Calculated properties

## KLiMoO4 (potassium lithium molybdate) (Cc, no. 9)
r2SCAN results
average electron effective mass: 10.00 mₑ

## Fe1 Hf2 Sc1 (Cmcm, no. 63)
r2SCAN results
density of states at the Fermi energy including spin-orbit interaction: 0.98 per eV per atom
binding energy per atom relative to free atoms (SOC included): 5.16 eV atom⁻¹

## NaPbBiBr6 (P-31c)
r²SCAN+rVV10 results
average net Bader charge per Na atom: 0.88 e
average net Bader charge per Pb atom: 1.21 e
average net Bader charge per Bi atom: 1.54 e
average net Bader charge per Br atom: -0.61 e

## Ca1 In1 Pt4 (F-43m, no. 216)
r2SCAN results
450 nm reflectance: 69 %
550 nm reflectance: 59 %
633 nm reflectance: 57 %
650 nm reflectance: 56 %

## ZnBr2 (I41/acd)
r²SCAN+rVV10 results
theoretical band gap E_g: 3.74 eV

## Co6 Fe5 Si1 (Immm, no. 71)
r2SCAN results
D(E_F): 0.29 per eV per atom

## P1 S1 Y1 (Pnma, no. 62)
r2SCAN results
11 component of the elastic stiffness tensor in Voigt notation: 184 GPa
12 component of the elastic stiffness tensor in Voigt notation: 17.9 GPa
13 component of the elastic stiffness tensor in Voigt notation: 49.0 GPa
22 component of the elastic stiffness tensor in Voigt notation: 210 GPa
23 component of the elastic stiffness tensor in Voigt notation: 39.9 GPa
33 component of the elastic stiffness tensor in Voigt notation: 162 GPa

## Yb4Mg3H14 (P-62m)
r²SCAN shifted to the HSE06 gap results
refractive index perpendicular to the c axis at 589 nm: 2.88
index of refraction for c-polarized light (589 nm): 2.92

## Mo1 Ta3 (P4/nmm, no. 129)
r2SCAN results
worst-axis ρ_0λ: 11.1 ×10⁻¹⁶ Ω m²

## C8H9N3O2S2 (P-1)
r²SCAN+rVV10 results
bulk modulus K: 15 GPa

## P1 Sb2 Se1 Y4 (P2/m, no. 10)
r²SCAN+rVV10 results
electron occupation of the 4d subshell per yttrium atom: 2.0
electron occupation of the 5s subshell per antimony atom: 1.5
band center ε_5s − E_F of occupied Sb states: -9.61 eV
electron occupation of the 5p subshell per antimony atom: 3.9
band center ε_5p − E_F of occupied Sb states: -2.69 eV
electron occupation of the 3p subshell per phosphorus atom: 4.0

## B2 Fe1 Ir5 Mg2 (P4/mbm, no. 127)
r2SCAN results
remark: metallic, and in good metals electrons carry most of the heat
bulk-to-shear modulus ratio: 1.97
longitudinal acoustic velocity: 5.33 km s⁻¹
transverse elastic wave velocity v_t: 2.93 km s⁻¹
Debye-averaged speed of sound: 3.27 km s⁻¹
Debye temperature T_D: 416 K
κ_ph,min: 1.1 W/(m·K)